Calculated properties

## Sn4Ru7Ti4 (P-43m)
r²SCAN results
mass density: 9.47 g/cm^3
formation energy with respect to competing phases: 40 meV per atom
cohesive energy: 5.65 eV/atom
Fermi-level density of states: 0.34 per eV per atom

## CaIF (P4/nmm)
rev-vdW-DF2 results
mass density: 4.30 g/cm^3
formation energy with respect to competing phases: -10 meV per atom

## CsLiS (P213)
r²SCAN results
mass density: 3.53 g/cm^3
formation energy with respect to competing phases: 35 meV per atom
cohesive energy: 3.08 eV/atom

## CrNaS2 (P63mc)
PBE results
mass density: 3.21 g/cm^3
formation energy with respect to competing phases: 1 meV per atom
cohesive energy: 3.79 eV/atom
experimental value: CrNaS2 (caswellsilverite, R-3m): density 3.3 g/cm³ (calculated from cell, X-ray)

## Nb3Be2 (P4/mbm)
r²SCAN results
mass density: 6.92 g/cm^3
formation energy with respect to competing phases: -13 meV per atom
cohesive energy: 5.53 eV/atom
Fermi-level density of states: 0.85 per eV per atom

## CuLiO2 (Fd-3m)
r2SCAN+rVV10 results
mass density: 5.03 g/cm^3
cohesive energy: 4.16 eV/atom

## Cd5Na3K2O5F5 (Pmm2)
r²SCAN results
mass density: 5.32 g/cm^3
formation energy with respect to competing phases: 74 meV per atom
cohesive energy: 3.47 eV/atom

## Nb6MnK2Cl18 (R-3)
r2SCAN+U results
mass density: 3.54 g/cm^3
formation energy with respect to competing phases: -3 meV per atom

## ReBe3N4 (I-42m)
r²SCAN results
mass density: 6.29 g/cm^3

## CdLi2Ge (I4/mmm)
r²SCAN results
mass density: 4.99 g/cm^3
cohesive energy: 2.28 eV/atom
Fermi-level density of states: 0.20 per eV per atom

## Pt4Lu3Si4 (Immm)
r²SCAN results
mass density: 12.61 g/cm^3
formation energy with respect to competing phases: 30 meV per atom
cohesive energy: 6.10 eV/atom
Fermi-level density of states: 0.27 per eV per atom

## NiAg2F4 (I4/mmm)
r2SCAN+rVV10 results
mass density: 6.34 g/cm^3
formation energy with respect to competing phases: 43 meV per atom
cohesive energy: 3.72 eV/atom

## LiGaGe (P63mc)
r2SCAN+rVV10 results
mass density: 4.90 g/cm^3
formation energy with respect to competing phases: 5 meV per atom
cohesive energy: 3.22 eV/atom
Fermi-level density of states: 0.01 per eV per atom
experimental value: density 4.84 g/cm³ (hexagonal, from lattice constants)

## NbKF6 (Fm-3m)
r²SCAN results
mass density: 2.17 g/cm^3
formation energy with respect to competing phases: 14 meV per atom
cohesive energy: 4.96 eV/atom

## CuScTi2S6 (P-31m)
r2SCAN+rVV10 results
mass density: 3.67 g/cm^3
cohesive energy: 5.14 eV/atom

## Ag2ZnMnO4 (P2/m)
r²SCAN results
mass density: 6.93 g/cm^3
formation energy with respect to competing phases: -27 meV per atom
cohesive energy: 3.99 eV/atom

## PtEuGe3 (I4mm)
r²SCAN results
mass density: 9.33 g/cm^3
formation energy with respect to competing phases: -13 meV per atom
cohesive energy: 4.59 eV/atom
Fermi-level density of states: 0.39 per eV per atom

## GdO2H (Pca21)
r²SCAN results
mass density: 7.01 g/cm^3
formation energy with respect to competing phases: 20 meV per atom
cohesive energy: 5.78 eV/atom

## Pt2Na3KAs4 (Amm2)
r²SCAN results
mass density: 5.61 g/cm^3
cohesive energy: 3.25 eV/atom

## TcCoBa2O6 (Fm-3m)
r2SCAN+U results
mass density: 6.67 g/cm^3

## CuMgNa2H6 (Fm-3m)
r²SCAN results
mass density: 2.37 g/cm^3
cohesive energy: 2.28 eV/atom
Fermi-level density of states: 0.17 per eV per atom

## alpha-Ta2C (P-3m1)
r2SCAN+rVV10 results
mass density: 15.09 g/cm^3
formation energy with respect to competing phases: -107 meV per atom
cohesive energy: 8.84 eV/atom
Fermi-level density of states: 0.21 per eV per atom
experimental value: density 15.1 g/cm³ (298 K); Ta2C (hexagonal): cohesive energy 8.58 eV per atom (atomization energy from thermochemical data at 298 K)

## LiCoF4 (P21/c)
r2SCAN+rVV10 results
mass density: 3.76 g/cm^3
cohesive energy: 4.25 eV/atom

## VWC2 (P63/mmc)
r²SCAN results
mass density: 11.11 g/cm^3
cohesive energy: 7.21 eV/atom
Fermi-level density of states: 0.334 per eV per atom

## double perovskite OsLa2LiO6
r²SCAN results
mass density: 7.61 g/cm^3
formation energy with respect to competing phases: -48 meV per atom
cohesive energy: 6.18 eV/atom

## FeCsI4 (I-4)
r2SCAN+U+rVV10 results
mass density: 4.52 g/cm^3
formation energy with respect to competing phases: 28 meV per atom

## IrCaSr2O6 (P21/c)
r²SCAN results
mass density: 6.07 g/cm^3
cohesive energy: 5.35 eV/atom

## Re2SiAs2 (P-4c2)
r2SCAN+rVV10 results
mass density: 12.03 g/cm^3
formation energy with respect to competing phases: 179 meV per atom
cohesive energy: 5.44 eV/atom

## V3O2F4 (Pbcn)
r2SCAN+rVV10 results
mass density: 4.34 g/cm^3
formation energy with respect to competing phases: 15 meV per atom
cohesive energy: 5.68 eV/atom

## UScF8 (P-4)
r2SCAN+U results
mass density: 6.20 g/cm^3
formation energy with respect to competing phases: 64 meV per atom

## Al2MgO4 spinel
r2SCAN+rVV10 results
mass density: 3.60 g/cm^3
formation energy with respect to competing phases: -33 meV per atom
cohesive energy: 6.26 eV/atom
experimental value: density 3.59 g/cm³ (spinel, specific gravity), cohesive energy 6.101 eV per atom

## BiAuK2 (Cmcm)
r2SCAN+rVV10 results
mass density: 5.87 g/cm^3
formation energy with respect to competing phases: -36 meV per atom
cohesive energy: 2.54 eV/atom